First-principles data

crystal; space group; case; method; result
LiCa2Mg; Fm-3m; -; r²SCAN; "density of states within about 0.2 eV of the Fermi energy 1.019 states/eV per atom; Fermi-surface average of vF 4.880 10⁵ m/s"
ZrWS4; P-6m2; -2% biaxial strain in the (0001) plane; r²SCAN; calculated band-gap energy 0.00 eV
Sc2PBr; P4/mmm; at 8 GPa; GGA-PBEsol; "density of states within about 0.2 eV of the Fermi energy 1.094 states/eV per atom; Fermi-surface average of vF 2.928 10⁵ m/s"
ordered Sn0.25Si1.25Ge0.5C; P3m1; -1.2% uniaxial strain along [1-100]; DFT-LDA; calculated band-gap energy 0.00 eV